First-principles data

Task: estimate the DFT (r2SCAN) result for barium thioaluminate (Cccm).
Answer: net magnetization 0.0 μB/atom

Q: What does DFT (r2SCAN) give for Ge₃SSb₂Ti₃ (Cmme)?
A: The net magnetization is 0.0 μB/atom.

Task: estimate the DFT (r2SCAN) result for Ag₂O₃Pt₂ (I4₁/amd).
Answer: net magnetization 0.0 μB/atom

Task: estimate the DFT (r2SCAN) result for NdMgSn (Pnma) (remark: 4f moments left out).
Answer: net magnetization 0.2 μB/atom

Task: estimate the DFT (r2SCAN) result for Co₂Ge₂Mg (I4/mmm).
Answer: net magnetization 0.0 μB/atom

Task: estimate the r²SCAN+rVV10 result for magnesium polonide (F4̄3m).
Answer: net magnetization 0.0 μB/atom

Q: What does DFT (r2SCAN) give for SrSn3S4 (Cm)?
A: The net magnetization is 0.0 μB/atom.

Q: What does DFT (r2SCAN) give for PbFCl-type lanthanum fluoride sulfide?
A: The net magnetization is 0.0 μB/atom.

Q: What does DFT (r2SCAN) give for La3Cu2Si4 (P-62m)?
A: The net magnetization is 0.1 μB/atom.

Q: What does DFT (r2SCAN) give for Ba₂Sb₂Sr (Pnma)?
A: The net magnetization is 0.0 μB/atom.

Task: estimate the DFT (PBEsol) result for LaPdSi (I4₁md).
Answer: net magnetization 0.0 μB/atom

Q: What does DFT (r2SCAN) give for PSSc (Cmcm)?
A: The net magnetization is 0.0 μB/atom.